Al₂Ag₂Se₂TeS in P1 by r²SCAN => mean electronic relative permittivity 6.300, long-wavelength refractive index (mean over directions) 2.510